Calculated properties

DFT-HSE06 gives a (100)-oriented surface of Mg₆AuGa (space group I4/mmm) (7.4 Å thin film) a density of states within about 0.2 eV of the Fermi level of 0.305 states/eV per atom.